We ran HSE on ThHBr₂ in R3m and found that its calculated band gap is 0.0 eV.

We ran r²SCAN on AlMn₈NbHf₂ in P3m1 and found that its calculated band gap is 0.0 eV.

When SnInNi₂O₆ in R3 is calculated with HSE, the calculated band gap is 0.0 eV.

When Cu₃Te₄ in C2/m is calculated with r2SCAN+rVV10, the calculated band gap is 0.0 eV.

When Cs2CeW3O12 in R-3m is calculated with HSE, the calculated band gap is 3.3 eV.

We ran r²SCAN on Au₂LaBa in P2₁/m and found that its calculated band gap is 0.0 eV.

When FeP3 in P-1 is calculated with HSE, the calculated band gap is 1.9 eV.

When C₁₀H₁₂ClNO₂ in P1̄ is calculated with r2SCAN+rVV10, the calculated band gap is 3.3 eV.

We ran HSE on CsGeSbTe₃ in P2₁/m and found that its calculated band gap is 1.0 eV.

When SrCu2Ga2 in I4/mmm is calculated with r²SCAN, the calculated band gap is 0.0 eV.

We ran r²SCAN on EuAg2Si2 in I4/mmm and found that its calculated band gap is 0.0 eV.

When K2U3TaO12 in C2/m is calculated with HSE, the calculated band gap is 2.9 eV.

We ran HSE on VKOCl₄ in C2 and found that its calculated band gap is 2.6 eV.

We ran HSE on La₃AsTe₂ in C2/m and found that its calculated band gap is 0.0 eV.

When calcium bromide iodide in P2₁/m is calculated with HSE, the calculated band gap is 4.8 eV.

We ran HSE on CuBa₂F₆ in I4/mmm and found that its calculated band gap is 3.8 eV.